(100) GeSi$_{3}$ surface (Pmmn), 11.7 Å film, hydrogen-capped / PBEsol / electron affinity χ: 3.68 eV
(100) HgCd$_{2}$S$_{3}$ surface (Cmc2$_{1}$), 6.2 Å film / HSE06 / electron affinity χ: 3.89 eV
(100) Pb$_{2}$SeTe surface (Pmn2$_{1}$), 4.5 Å film / HSE06 / electron affinity χ: 3.29 eV
(110) MgSr$_{2}$Sb$_{2}$ surface (Cmc2$_{1}$), 9.2 Å film / TASK / electron affinity χ: 1.03 eV
(001) SrGeN$_{2}$ surface (P2$_{1}$/c), 13.1 Å film / r²SCAN+SOC / electron affinity χ: 1.42 eV
(11$\bar{2}$0) NaCsPH surface (P3m1), 10.2 Å film / HISS / electron affinity χ: 1.61 eV
HfSnPtSe6, Pb substituting for Sn in a sheet, 1 in 4 / r²SCAN+rVV10 / electron affinity χ: 5.42 eV
(11$\bar{2}$0) SrHOCl surface (P6$_{3}$mc), 8.2 Å film / r²SCAN+D4 / electron affinity χ: 1.26 eV
MgZnSe2 (Pmn21), (100) surface, 10.2 Å film / LDA / electron affinity χ: 4.03 eV
(11$\bar{2}$0) Zn$_{4}$HgTe$_{5}$ surface (R3m), 4.4 Å film / r²SCAN / electron affinity χ: 3.29 eV
InSbSSe2 (P3m1), sheet, 2 layers / HLE17 (remark: doubtful) / electron affinity χ: 5.49 eV
(110) Ga$_{3}$As$_{2}$Sb surface (Cmc2$_{1}$), 8.1 Å film / HSE06 / electron affinity χ: 3.57 eV
(010) NiCuSbS$_{3}$ surface (P2$_{1}$2$_{1}$2$_{1}$), 7.4 Å film / vdW-DF2 / electron affinity χ: 5.46 eV
Ta3O7F (Cmmm), (010) surface, 10.7 Å film / r²SCAN / electron affinity χ: 3.02 eV
LiCN4H2O (P-1), sheet, 1 layer / HSE06+D3 / electron affinity χ: 0.86 eV
Ga$_{2}$In$_{2}$S$_{3}$Se (Cm), isolated sheet, 2 layers / HSE06@PBE (remark: doubtful) / electron affinity χ: 4.20 eV
(100) cuprous oxide surface (Cmcm), 11.0 Å film / PBEsol / electron affinity χ: 4.57 eV; vs experimental value: Cu2O (cuprite, Pn-3m): electron affinity 3.1 eV (300 K, approximate)
TiSn4S5Se5, sheet / PBEsol (remark: doubtful: it relaxed to a cell whose proportions differ from the given one's by over 8%) / electron affinity χ: 5.71 eV
(010) ZnCd$_{2}$SeTe$_{2}$ surface (Cmc2$_{1}$), 7.6 Å film / PBEsol / electron affinity χ: 3.94 eV
KMnSbI6 (P312), (11-20) surface, 7.6 Å film / HSE06 / electron affinity χ: 3.65 eV
chromium sulfide chloride (P3m1), isolated sheet, 1 layer / HISS (remark: doubtful) / electron affinity χ: 4.72 eV
SrAl2As2 (P63/mmc), (11-20) surface, 8.0 Å film / PBEsol+D3(BJ) / electron affinity χ: 3.01 eV
(100) NaK$_{2}$SbO$_{4}$ surface (I$\bar{4}$), 6.1 Å film / PBEsol / electron affinity χ: 2.94 eV
BaCaAsF, (101) film, about 8 Å thick (on the ordered crystal's own axes), with Cd for the outermost Ca / EV93 / electron affinity χ: 2.26 eV
GaHgTeI, Zn$_{\mathrm{Ga}}$ in a sheet, 1 in 9 / r²SCAN (remark: doubtful) / electron affinity χ: 5.22 eV
Ca2SiO4 (C2/c), (001) surface, 8.9 Å film / MVS / electron affinity χ: 1.80 eV
(010) Ga$_{3}$InN$_{3}$As surface (Cm), 8.7 Å film / r²SCAN / electron affinity χ: 4.53 eV
(11$\bar{2}$0) CoAgK$_{2}$H$_{6}$ surface (P$\bar{3}$m1), 11.2 Å film / optB88-vdW / electron affinity χ: 2.22 eV
ZrTeSe$_{4}$ (C2/m), isolated sheet, 2 layers / rVV10 / electron affinity χ: 4.96 eV
(11$\bar{2}$0) AlZnPS surface (R3m), 9.6 Å film / HSE06 / electron affinity χ: 3.77 eV
(100) BiMgBaF surface (P4/nmm), 7.0 Å film / PBEsol+D3 / electron affinity χ: 2.29 eV
(010) Cd$_{3}$MgTe$_{4}$ surface (Cm), 9.2 Å film / r²SCAN / electron affinity χ: 3.49 eV